Computed values

β-Ga2O3 (C2/m), F on O's site next to Li on Ga's site, charge 0, spin 1/2, on the Ga site with 4 O at a mean 1.84 Å and the O site with 3 Ga at a mean 1.91 Å, about C1 symmetry, nucleus: Ga with 4 O at 1.82 to 1.86 Å, 3.31 Å from the atom with the most spin by HSE06 => e²qQ/h for ⁶⁹Ga 16.4 MHz, nuclear quadrupole coupling asymmetry η 0.63, spin density integrated over the atom's Voronoi cell -0.002 electrons, s-orbital spin population in the atom's PAW sphere -0.001 electrons, site-projected net spin of p character (PAW sphere) -0.001 electrons, Nd↑ − Nd↓ in the atom's PAW sphere 0.001 electrons
wurtzite GaN (P63mc), As on N's site next to Fe on Ga's site, charge 0, spin 5/2, about C3v symmetry, nucleus: Ga with 4 N at 1.96 to 1.97 Å, 5.62 Å from the atom with the most spin by r2SCAN on HSE06 geometries => e²qQ/h for ⁶⁹Ga 5.75 MHz, spin density integrated over the atom's Voronoi cell 0.004 electrons